Computed values

cubic UAuCu₄ in F4̄3m, No. 216, +2.4% uniaxial deformation along [001] / OFR2 (remark: not the ground state) / density of states within about 0.2 eV of the Fermi energy: 1.214 states/eV per atom / spin polarisation in the vicinity of the Fermi level: 54.60 % / largest local spin magnetic moment μ_spin: 1.886 μ_B
epsilon-Ti₂N in P4₂/mnm, No. 136, -4.5% uniaxial deformation along [001] / vdW-DF-cx / density of states within about 0.2 eV of the Fermi energy: 0.479 states/eV per atom